Simulation summary

Within MACE-MPA-0 (machine-learned potential), ordered Ta₀.₅Nb₀.₅N (P6̄) is found to have a bulk modulus of 354 GPa.
Within PBE+D3(BJ), Ca₂PbSnF₈ (P4mm) is found to have a lattice constant a of 4.335 Å, a lattice constant c of 9.838 Å, a density of 5.013 g/cm³ and a mean distance to the nearest neighbour of 2.262 Å.
Ti₂NbPt (Fm3̄m) was studied in PBE, where its energy of formation equals -0.53 eV/atom.
Within LDA, CdI2-type tin(IV) selenide (-0.5% biaxial strain in the (0001) plane) is found to have a lowest optical phonon at the zone centre (negative if imaginary) of 128.5 cm⁻¹.